{"formula": "Au₃Ge₄IrLa₂", "sg": "P4mm", "xc": "r²SCAN", "average Bader volume per La atom [Å³]": 21.8, "average Bader volume per Ir atom [Å³]": 23.1, "average Bader volume per Au atom [Å³]": 23.2, "average Bader volume per Ge atom [Å³]": 16.9}
{"formula": "Ba6Pt2As", "sg": "C2/m", "xc": "r2SCAN+rVV10", "stiffness matrix element C11 [GPa]": 18.6, "stiffness matrix element C12 [GPa]": 10.5, "stiffness matrix element C13 [GPa]": 12.3, "stiffness matrix element C22 [GPa]": 34.3, "stiffness matrix element C23 [GPa]": 8.1, "stiffness matrix element C33 [GPa]": 19.8}
{"formula": "Cu₃Na₅O₁₆P₄", "sg": "P1̄", "xc": "r²SCAN", "average partial charge on sodium by Bader partitioning [e]": 0.89, "average partial charge on copper by Bader partitioning [e]": 1.34, "average partial charge on phosphorus by Bader partitioning [e]": 3.85, "average partial charge on oxygen by Bader partitioning [e]": -1.49}
{"formula": "As₄Pd₄Zr₃", "sg": "Pm", "xc": "r²SCAN", "stiffness matrix element C11 [GPa]": 177, "stiffness matrix element C12 [GPa]": 101, "stiffness matrix element C13 [GPa]": 88.7, "stiffness matrix element C22 [GPa]": 200, "stiffness matrix element C23 [GPa]": 109, "stiffness matrix element C33 [GPa]": 243}
{"formula": "ScMoO2", "sg": "C2/c", "xc": "r2SCAN+U", "ΔE_f [eV per atom]": -2.59}
{"formula": "InY₈", "sg": "I4/mmm", "xc": "r²SCAN", "unscreened plasma frequency [eV]": 2.01, "rms Fermi velocity ⟨v_F²⟩^(1/2) [×10⁵ m/s]": 2.38, "ρ_0λ product [×10⁻¹⁶ Ω m²]": 32.1, "minimum plasma frequency [eV]": 1.68, "maximum plasma frequency [eV]": 2.55, "resistivity–mean free path product along the best axis [×10⁻¹⁶ Ω m²]": 21.5}
{"formula": "CuIr₃Mg₄", "sg": "I4/mmm", "xc": "r²SCAN", "electric field gradient (EFG) V_zz at magnesium nuclei [×10²¹ V/m²]": -0.62, "quadrupole asymmetry parameter for magnesium": 0.50, "Mg NQCC (absolute value) [MHz]": 2.96, "highest zero-field quadrupole resonance frequency of the Mg nuclei [MHz]": 0.851, "electric field gradient (EFG) V_zz at copper nuclei [×10²¹ V/m²]": -0.67, "quadrupole asymmetry parameter for copper": 0.00}
{"formula": "Ti2SnS4", "sg": "C2/m", "xc": "r²SCAN", "unscreened plasma frequency [eV]": 2.97, "rms Fermi velocity ⟨v_F²⟩^(1/2) [×10⁵ m/s]": 3.97, "ρ_0λ product [×10⁻¹⁶ Ω m²]": 23.5, "minimum plasma frequency [eV]": 2.06, "maximum plasma frequency [eV]": 3.75, "resistivity–mean free path product along the best axis [×10⁻¹⁶ Ω m²]": 14.9}
{"formula": "AlGeY", "sg": "I4/mmm", "xc": "r²SCAN", "nearest-neighbour bond length d(Al–Ge) [Å]": 2.81, "nearest-neighbour bond length d(Y–Ge) [Å]": 2.94}
{"formula": "B₉HgRb₂Se₉", "sg": "P1̄", "xc": "r²SCAN", "stiffness matrix element C44 [GPa]": 5.1, "stiffness matrix element C55 [GPa]": 9.5, "stiffness matrix element C66 [GPa]": 5.2, "stiffness matrix element C14 [GPa]": 2.7, "stiffness matrix element C15 [GPa]": -0.9, "stiffness matrix element C16 [GPa]": 1.0}
{"formula": "F₆Na₂Pu", "sg": "Immm", "xc": "r²SCAN", "hole effective mass along the b axis [m_0]": 3.8, "m_h* along a [m_0]": 21}
{"formula": "AsLaPt₃", "sg": "I4mm", "xc": "r²SCAN", "N(E_F) [per eV per atom]": 0.47}
{"formula": "Mg6NiAg2", "sg": "P-62m", "xc": "r²SCAN", "imaginary part of the interband dielectric function at 3 eV": 6.1, "imaginary part of the interband dielectric function at 5 eV": 1.8}
{"formula": "Sc4Co3Cu", "sg": "P4/mmm", "xc": "r²SCAN", "magnetic polarization J [T]": 0.12, "degree of spin polarisation at the Fermi energy [%]": 18}
{"formula": "CuGa₁₀La₃", "sg": "Pmmm", "xc": "r²SCAN", "average partial charge on lanthanum by Bader partitioning [e]": 1.45, "average partial charge on copper by Bader partitioning [e]": -0.38, "average partial charge on gallium by Bader partitioning [e]": -0.40}
{"formula": "Cs3Bi5Cu2S10", "sg": "Pnnm", "xc": "HSE06", "calculated smallest valence-to-conduction band separation at the same k-point [eV]": 1.48, "calculated band gap with SOC [eV]": 1.00, "calculated lowest direct bandgap including spin-orbit interaction [eV]": 1.00}